Simulation summary

| Formula | System | Functional | Remark | Zn 2p3/2 CLS relative to the substrate component [eV] | Zn 2p3/2 initial-state shift vs. the substrate line [eV] |
|---|---|---|---|---|---|
| hydroxyl-terminated wurtzite ZnO(0001) with bridging OH at a surface density of 5.6 nm⁻² | surface Zn atom (bonded to 5 O; 1.1 Å below the adsorbate-free surface's top heavy atom; one of 2 alike) beside intact adsorbed MeOH, coverage = 0.92/nm2 | r2SCAN ΔSCF on r2SCAN+rVV10 geometries | the slab has an unscreened polarization field; the slab's own field lowers the top's lines by roughly 0.2 eV against the substrate's; a bond of the surface opens | 0.24 | -0.21 |